According to PET-OMAD-S (machine-learned potential), NbZrAl4 (No. 216) has an enthalpy of formation of -0.41 eV/atom.
According to hybrid DFT (HSE06), ordered In0.5Ga0.5P0.5Sb0.5 (No. 17) has a calculated min. direct gap of 0.496 eV.
According to DD-r2SCANH, C4H12CuN2O4 (No. 14) (0.5 GPa) has a max. atomic spin moment m_s of 0.768 μ_B.
At the hybrid DFT (HSE06) level, Au2InAsSe4 (No. 82) (at the lattice parameters of Au2GaAsSe4) shows a CBM effective mass of 0.27 m0.
At the hybrid DFT (HSE06) level, In2TiF6 (No. 164) (+2.4% strain along the [1-100] axis, no transverse cell relaxation) shows a ⟨d_NN⟩ of 2.046 Å, a minimum first-shell distance around F of 1.875 Å and a distance from F to its farthest first-shell neighbor of 1.878 Å.
At the MACE-MPA-0 (machine-learned potential) level, MnGe3S2Te2 (No. 166) shows a bulk modulus B of 57 GPa.
At the DFT (LDA) level, Cu6Sn2BiSb (P-6m2) shows an enthalpy of formation of 0.18 eV/atom.
According to Stillinger-Weber (force field), ordered ZnS0.5Se0.25Te0.25 (No. 156) has a bulk modulus B of 97 GPa.
At the DFT (r2SCAN) level, ordered InGaSn0.5Ge0.5S3 (No. 38) shows a calculated bandgap energy of 0.00 eV.
According to DFT (LDA), HfTi2VO8 (C222) (+1.6% biaxial strain in the (100) plane, other dimensions held) has a mean density of states in a window of roughly ±0.4 eV centred on E_F of 0.331 states/eV per atom, a spin polarization ratio near the Fermi energy of 86.73 % and a max. atomic spin moment m_s of 0.880 μ_B.
At the r2SCAN+rVV10 level, Pd3InSn2 (P4mm) shows a density of 9.960 g/cc, a ⟨d_NN⟩ of 2.723 Å, a length of lattice vector a of 3.588 Å, a unit-cell edge length c of 8.697 Å and an avg. 1NN shell distance (Pd site) of 2.823 Å.
At the DFT (LDA) level, CaPbTeO6 (No. 149) (at the lattice parameters of SrPbTeO6) shows a calculated min. direct gap of 1.717 eV.